Computed values

Compound  System  Functional  Remark  Core-level O 1s binding-energy shift (relative to its element's mean in the defect-free film) [eV]
InGaZnO4 in the amorphous state  O atom (neighbours Ga at 1.81 Å (which has 4 O), Zn at 1.97 Å (5 O), In at 2.10 Å (4 O); 3.81 Å from the defect) at interstitial H (charge -1; as H on metal; nearest metals Ga at 1.8 Å, In at 2.0 Å, Zn at 2.3 Å, Ga at 2.9 Å and In at 3.2 Å)  LAK ΔSCF on r²SCAN geometries  not checked against measurements; a learned potential made the glass; usually not the lowest form at this charge; includes a lasting rearrangement of the glass; without the cell's charged background, about 0.2 eV higher per unit of positive charge  -0.09